{"formula": "K₂InCl₄F", "sg": "P4/mmm", "xc": "r2SCAN+rVV10", "hole mass (in the ab plane) [m_e]": 1.3, "hole mass (along c) [m_e]": 20}
{"formula": "cesium metaperiodate (CsIO₄)", "sg": "Pnma", "xc": "DFT-r2SCAN", "shear modulus [GPa]": 7.4, "Young's modulus [GPa]": 19.4, "Poisson ratio": 0.31, "density [g/cm³]": 4.22, "hydrostatic bulk modulus [GPa]": 16.4, "universal anisotropy index": 0.54, "observed": "density 4.259 g/cm³ (H0_4)"}